Computed values

We ran RPBE//rev-vdW-DF2 on cubic palladium triphosphide (PdP3) in Im-3 (remark: not checked against measurements; counts from a falsely ferromagnetic state of an element) and found that its harmonic formation enthalpy at 298 K relative to solid Pd and black P is -0.282 eV/atom.